{"compound": "the Σ61 (650)[001] symmetric tilt grain boundary in fcc Cu", "method": "DFT-r2SCAN", "remark": "this method missed its lab check; a lower structure may exist; may depend on the cell's size", "excess energy of the grain boundary per unit area [J m-2]": 0.507, "excess volume per area, ΔV/A [angstrom]": 0.11}
{"compound": "polar orthorhombic (Pca21) HfO2 with Ba on 3.12% of the cation sites and compensating vacancies on 1.56% of the O sites", "system": "(001) epitaxial film, biaxial strain of -3%, alloy modelled by one Hf31BaO63 SQS, spatially uniform switching via a tetragonal structure", "method": "r2SCAN+rVV10", "volume per cation site (TS) [Å^3]": 32.04, "computed band gap (at the transition state) [eV]": 4.31}
{"compound": "α-cristobalite SiO2(101) surface with 4.9 single silanol groups per nm²", "system": "Hf atom (in H5HfO3Si; bonded to 3 O, and to 2 O of the surface) of the adsorbed product of the step Hf-O-H* + SiH3(NiPr2) → Hf-O-SiH3* + HNiPr2 (earlier: HfCl4 binds at O-H and loses Cl as HCl, then H2O replaces the grafted group's Cl with OH, releasing HCl (three times)), at a coverage of 0.61/nm²", "method": "r2SCAN ΔSCF on r2SCAN+rVV10 geometries", "remark": "its lab check passed, but had no case like this; its calibration, in a metal, may not carry over; the product may have lower forms; less sure for a transition metal in a compound", "Hf 4f7/2 BE (vs. E_vac of the adsorbate-free surface, one-point calibration to experiment) [eV]": 22.77}
{"compound": "aqueous conversion of [Sn(C6H5N3)(H2O)3]²⁺ (distorted seesaw, singlet, ligand bound by 1 ring N, protonated at ring N) to [Sn(C6H5N3)(H2O)4]²⁺ (square pyramidal, singlet, ligand bound by 1 ring N, protonated at ring N)", "system": "balanced by liquid water; ligand, in any protonation state: benzotriazole", "method": "PBE0-D3(BJ)/SMD//B3LYP-D4 with no outer waters", "remark": "not checked against measurements", "standard ΔG at 25 °C [kJ mol⁻¹]": 12.8}
{"compound": "gaseous La(NH2)2⁻", "system": "anion of: diamidolanthanum", "method": "ωB97M-V//ωB97X-D3(BJ)", "GS spin multiplicity": 1}
{"compound": "diamond cubic Si", "space_group": "Fd-3m", "system": "As on Si's site next to Zn on Si's site, charge -1, atom: As with 3 Si at 2.39 Å and 1 Zn at 2.46 Å, part of the defect", "method": "r2SCAN ΔSCF", "remark": "such values missed their lab check; one k-point can split like atoms by about 0.3 eV", "As 3d core-level shift with respect to As_Si in the +1 charge state [eV]": -1.19, "As 3d BE shift due to initial-state effects, relative to the As-on-Si defect at q = +1 [eV]": -1.23, "final-state relaxation contribution to the As 3d BE shift (reference: As on the Si sublattice at charge +1) [eV]": 0.04}
{"compound": "second transition state in the aqueous cleavage of the Si-O bond of Si(OH)2-O in the ring Si(OH)2O(SiH2O) (a cluster model of strained SiO2) by OH⁻", "system": "3 further explicit waters, etchant at 1 mol/L, associative path; at this point: H transfer", "method": "ωB97M-V/SMD//B3LYP-D4", "bond order (Wiberg) of the Si–O linkage to the departing fragment": 0.61, "central Si atomic charge (IAO) [e]": 1.82, "charge of the departing O atom in the intrinsic atomic orbital basis [e]": -1.07}
{"compound": "Ni (nickel)", "space_group": "No. 225", "system": "Zr_Ni defect", "method": "DFT-PBEsol", "remark": "the same calculation in RPBE missed its lab check", "V_rel [Å^3]": 9.1, "slope of the defect formation energy versus biaxial strain in the (111) plane (tensile positive) [meV/%]": -183, "∂E_form/∂ε for [100] uniaxial loading with free lateral relaxation, tensile strain positive [meV/%]": -36}
{"compound": "LaCuSb2", "space_group": "No. 129", "system": "relaxed using the r2SCAN functional", "method": "LAK + Boltzmann transport with a constant mean free path", "remark": "not checked against measurements; without dispersion, so weakly bound layers or chains may lie too far apart", "orbital MR (B ⊥ I, Bλ = 100 T nm, three-axis average) [%]": 1.9, "orbital MR (B ⊥ I, Bλ = 1000 T nm, three-axis average) [%]": 64, "relative resistivity change from orbital motion in a longitudinal magnetic field, averaged over three axes at Bℓ = 100 T nm [%]": 1.0, "relative resistivity change from orbital motion in a longitudinal magnetic field, averaged over three axes at Bℓ = 1000 T nm [%]": 20}
{"compound": "amorphous Si3N4 surface with 4.3 NH2 nm⁻² and 4.3 NH nm⁻²", "system": "reaction N-H* + MoCp2H2 → N-MoH2(C5H5)* + CpH (MoCp2H2 = bis(cyclopentadienyl)dihydridomolybdenum) at a full inhibitor layer of acetylacetone (enol) (bound by Hacac + NH2* → C5H7O2* + NH3; 3.4 per nm²), 1.16 nm² of surface per supercell", "method": "HSE06-D3(BJ)//r2SCAN+rVV10", "remark": "not checked against measurements; a structure isn't fully relaxed; from a constrained structure, not a true saddle; its edge-sharing tetrahedra may be unusually reactive; one patch of a glass that a learned potential made; the slab has a lower form", "apparent activation energy relative to the separated reactants [eV]": 7.37, "barrier height measured from the adsorbed state [eV]": 8.07, "transition-state destabilization by the inhibitor (positive if raised), inhibited minus uninhibited surface at their respective best sites [eV]": 5.95}
{"compound": "InGaZnO4 in a low-density amorphous state at 4.75 g/cm³", "system": "In atom (neighbours O at 2.09, 2.14 and 2.31 Å; nearest metal Ga at 3.15 Å; 3.17 Å from the defect) with the most spin in its sphere at an O vacancy holding one H (charge 0; as H on metal; the missing O was bonded to 2 In and 1 Ga; nearest metals Ga at 1.6 Å, In at 2.3 Å, In at 3.2 Å, Ga at 3.3 Å and In at 3.6 Å)", "method": "HSE06 on r2SCAN geometries", "remark": "not checked against measurements; a learned potential made the glass; this method's Ga and In couplings were 30 to 70% too small in two measured radicals; the isotropic part lacks core polarization; this form is never the stable one in HSE06", "isotropic part of the ¹¹⁵In hyperfine tensor [MHz]": 8192, "smallest-magnitude principal value of the ¹¹⁵In hyperfine tensor [MHz]": 8123, "A_mid(¹¹⁵In) (hyperfine principal value of intermediate magnitude) [MHz]": 8125, "A_max(¹¹⁵In) (hyperfine principal value of largest magnitude) [MHz]": 8329}
{"compound": "amorphous HfO2 with 6.7 OH per 100 Å² of surface", "system": "reaction [C6H6N]* + HfCl4 → Cl* + [C6H6N]HfCl3 at a full inhibitor layer of aniline (bound by aniline + OH* → C6H6N* + H2O; 4.2 per nm²), lateral cell area 1.19 nm², under 10 Pa of gas", "method": "transition-state theory on rev-vdW-DF2//r2SCAN+rVV10", "remark": "not checked against measurements; from a constrained structure, not a true saddle; one patch of a glass that a learned potential made; with estimated vibrations", "log10 of the surface reaction rate constant relative to the adsorbed state, k in s⁻¹, T = 250 °C": 0.9}
{"compound": "N-doped amorphous In-Ga-O (one N_O, In:Ga = 2:1)", "system": "on O site, pre-defect bond distances 1.90 Å to Ga and 2.14/2.20/2.43 Å to In", "method": "DFT-r2SCAN", "remark": "a learned potential made the glass; not checked against measurements, and a related check on crystals missed; the RPA puts such levels lower in energy; one site in one model", "charge-state transition level (1+/1−) under the CBM [eV]": 0.41}
{"compound": "isolated Mo adatom on Ru(0001) covered with 0.25 ML of N", "method": "DFT-PBEsol", "remark": "the same calculation in r2SCAN+rVV10 missed its lab check on metal adatoms; the added element's arrangement is assumed", "E_ads (vs. isolated atom, negative = bound) [eV]": -5.637}
{"compound": "reaction Mo(PhMe)2* → Mo(PhMe)* + PhMe* on Mo(110)", "method": "harmonic transition-state theory on r2SCAN+rVV10//rev-vdW-DF2", "remark": "the same calculation in rev-vdW-DF2 missed its lab check on barriers; the path may rise further; only an estimate, as no saddle converged", "log10(k_f/s⁻¹) at 200 °C": 0.1, "log10(k_f/s⁻¹) at 300 °C": 2.1, "log10(k_f/s⁻¹) at 400 °C": 3.5, "lg(k_rev/s⁻¹) at 300 °C, site-normalised, unit coverages": -28.9, "base-10 logarithm of the reactive sticking coefficient at 300 °C": 0.0}
{"compound": "gaseous Ta(OEt)2⁺", "system": "cation of: diethoxotantalum", "method": "ωB97M-V//ωB97X-D3(BJ)", "remark": "a ground state's spin is unsure; spin-contaminated", "GS spin multiplicity": 1}
{"compound": "the reaction Ti(N(CH3)2)2(CH3)Cl* → Ti(N(CH3)2)2Cl* + CH3* on Al-terminated Al3Ti(110)", "method": "r2SCAN+rVV10//rev-vdW-DF2", "remark": "this method puts whole depositions too far uphill", "energy of reaction with all species adsorbed separately [eV]": -0.01}
{"compound": "CH2CC adsorbed on Co/Si-terminated CoSi(100)", "method": "r2SCAN+rVV10//rev-vdW-DF2", "remark": "the same calculation in rev-vdW-DF2 missed its lab check; the slab's lower magnetic state isn't used", "E_f (vs. CH4(g), H2(g)) [eV]": 4.55}
{"compound": "Pt (platinum)", "space_group": "No. 225", "system": "substitutional Sb on the Pt site at the (111) intrinsic stacking fault", "method": "RPBE on r2SCAN geometries", "remark": "not checked against measurements", "ΔE_seg (site adjacent to the fault plane, nearest position, negative = segregation favored) [eV]": -0.188}
{"compound": "reaction [Al(C6H5O2)(H2O)4]²⁺ ⇌ [Al(C6H4O2)(H2O)4]⁺ + H⁺ in aqueous solution", "system": "ligand, in any protonation state: catecholate", "method": "PBE0-D3(BJ)/SMD//B3LYP-D4 with 12 explicit outer waters", "remark": "the same calculation in ωB97M-V/SMD missed its lab check; the method's mean absolute error on like measurements is 2.2 log units", "pKa value at 25 °C": -0.4}
{"compound": "the gas-phase reaction BiMe2F → BiMe2 + F", "method": "a collision-limit estimate on ωB97M-V//PBE0-D3(BJ)", "remark": "not checked against measurements", "log10 of the upper-bound first-order rate constant (s⁻¹) in the high-pressure limit at 200 °C": -29.6, "log10 of the upper-bound first-order rate constant (s⁻¹) in the high-pressure limit at 300 °C": -21.5, "log10 of the upper-bound first-order rate constant (s⁻¹) in the high-pressure limit at 400 °C": -15.9}
{"compound": "amorphous SiBCN with 8 at.% H (Si28B24N54C8H10 model)", "system": "reaction B-C + H2 → B-H + H-C of one molecule with one B-C bond, at one 1.42 Å bond picked for a low product, with the attacked B bonded to 1 N and 1 C, and the leaving C to 1 B and 2 Si at angles of 117° and 125° to the bond", "method": "r2SCAN+rVV10", "remark": "the glass is a bond-switching model; this glass's gap and easiest reactions may be those of defects", "zero-point vibrational energy correction for the pre-reactive complex with respect to the separated molecule and glass [eV]": 0.05}
{"compound": "transformation of HF plus SiH(OH)2(OSiH3) into SiH3(OH) plus SiHF(OH)2 under aqueous conditions", "system": "1 M in pure H2O, no dissociation, no explicit solvent waters", "method": "ωB97M-V/C-PCM//B3LYP-D4", "remark": "checked against only a few measurements", "ΔG_rxn at 25 °C [kJ mol⁻¹]": -28.3}
{"compound": "Al(N(CH3)2)(C2H5)2 adsorbed on Al/Sc-terminated Al3Sc(111)", "method": "rev-vdW-DF2", "remark": "this method missed its lab check on binding energies", "harmonic Gibbs free energy of adsorption at 10 Pa and 200 °C [eV]": -0.32, "harmonic Gibbs free energy of adsorption at 10 Pa and 300 °C [eV]": -0.01, "harmonic Gibbs free energy of adsorption at 10 Pa and 400 °C [eV]": 0.31}
{"compound": "the reaction SiH2Cl2* → SiH2Cl* + Cl* on Si-terminated CoSi2(111) precovered with 6.3 CH2CHCH2 per nm²", "system": "1.12 nm² cell", "method": "optB88-vdW//rev-vdW-DF2", "remark": "the same calculation in rev-vdW-DF2 missed its lab check on clean surfaces' barriers; the surface itself rearranges; the layer rearranges into a higher form than its reference, and a lower one may exist; the search may have missed a lower arrangement of the layer; only an estimate, as no saddle converged", "forward barrier E_a,fwd, referenced to the adsorbed reactant [eV]": 7.02, "reverse activation energy relative to the separately adsorbed products [eV]": 6.44}
{"compound": "the reaction IrH(PF3)* → Ir(PF3)* + H* on Si-terminated IrSi(011) (axes b < a < c)", "method": "RPBE//rev-vdW-DF2", "remark": "this method puts whole depositions too far uphill", "energy of reaction with all species adsorbed separately [eV]": 0.37}
{"compound": "the gas-phase reaction TiCp2Me2 + H2 → TiCp2HMe + CH4", "method": "transition-state theory on r2SCAN-D4//ωB97M-V", "remark": "not checked against measurements", "log10 of the pseudo-first-order rate constant in s⁻¹ at 100 Pa of co-reactant and 200 °C": -6.2, "log10 of the pseudo-first-order rate constant in s⁻¹ at 100 Pa of co-reactant and 300 °C": -4.6, "log10 of the pseudo-first-order rate constant in s⁻¹ at 100 Pa of co-reactant and 400 °C": -3.4}
{"compound": "gas-phase abstraction Ru(CH2CHCHCH2)(PhEt) + OH → Ru(cyclo[C(CHCH3)CHCHCHCHCH])(CH2CHCHCH2) + H2O", "system": "PhEt: ethylbenzene", "method": "transition-state theory with Eckart tunneling on r2SCAN-D4//ωB97X-D3(BJ)", "remark": "not checked against measurements; in ωB97M-V at 300 °C it's limited by collisions, so only an upper bound; overstated, as the saddle lies below the reactants", "log₁₀ of the rate coefficient in cm³ molecule⁻¹ s⁻¹ at 100 °C in the high-pressure limit": -9.3, "log₁₀ of the rate coefficient in cm³ molecule⁻¹ s⁻¹ at 200 °C in the high-pressure limit": -9.2, "log₁₀ of the rate coefficient in cm³ molecule⁻¹ s⁻¹ at 300 °C in the high-pressure limit": -9.2, "log₁₀ of the rate coefficient in cm³ molecule⁻¹ s⁻¹ at 400 °C in the high-pressure limit": -9.1}
{"compound": "amorphous Al2O3 with 7.2 OH per 100 Å² of surface", "system": "reaction O-H* + MoCp2H2 → O-MoH2(C5H5)* + CpH (MoCp2H2 = bis(cyclopentadienyl)dihydridomolybdenum) at a full inhibitor layer of acetic acid (bound by AcOH + OH* → C2H3O2* + H2O; 5.4 per nm²), less one molecule per cell,, lateral cell area 1.11 nm², under 10 Pa of gas", "method": "transition-state theory on r2SCAN+rVV10", "remark": "not checked against measurements; a higher saddle may lie on the way; an unconfirmed saddle; one patch of a glass that a learned potential made; the reference layer relaxed to a lower form; the slab has a lower form; with estimated vibrations", "log10 of the pre-exponential factor for the reaction from the adsorbed state in s⁻¹ at 250 °C": 12.3, "log10 of the surface reaction rate constant relative to the adsorbed state, k in s⁻¹, T = 250 °C": -24.6}
{"compound": "solid Mo(C10H16Si)(CO)3 (C10H16Si has SMILES Cc1ccc([Si](C)(C)C)cc1)", "system": "molecular solid, P21/c, 4 f.u. per primitive cell, assumed isostructural with the chromium analogue", "method": "PBE0-D4//rev-vdW-DF2", "remark": "the same calculation in rev-vdW-DF2 missed its lab check on differences between like compounds", "energy of sublimation in the static-lattice approximation [kJ mol⁻¹]": 112.9, "estimated sublimation enthalpy ΔH_sub at 298 K (static ΔE_sub − 2RT) [kJ mol⁻¹]": 108.0, "static sublimation energy (D4 dispersion term only) [kJ mol⁻¹]": 107.9}
{"compound": "TaN (tantalum(III) nitride)", "space_group": "No. 225", "system": "vacancies created by randomly removing N atoms, 6% of N sites, equivalent to 2.9 per 100 total lattice sites", "method": "r2SCAN on PBEsol geometries", "remark": "the perfect host distorts too", "electronic density of states at the Fermi energy, N(E_F) [states/(eV atom)]": 0.31}
{"compound": "O adsorbed on free-standing single-layer TiS3", "method": "dielectric-dependent range-separated hybrid r2SCAN", "remark": "the same atoms are lower as another defect; such values missed their lab check", "charge-state transition level (1+/0) referenced to the VBM [eV]": 0.47, "charge-state transition level (1+/0) under the CBM [eV]": 1.03, "Fermi-level position of the +1/0 charge-state transition, with the vacuum level as zero [eV]": -5.55}